Zr$_{5}$Ga$_{3}$, (101) slab, about 7 Å thick, with Si for the outermost Ga
functional: r2SCAN meta-GGA
calculated band gap E$_{g}$: 0.0 eV

YSc$_{2}$Pd$_{4}$In in R-3m
functional: MACE-MPA-0 (machine-learned potential)
remark: without LO-TO splitting
top zone-centre optical mode: 171 cm-1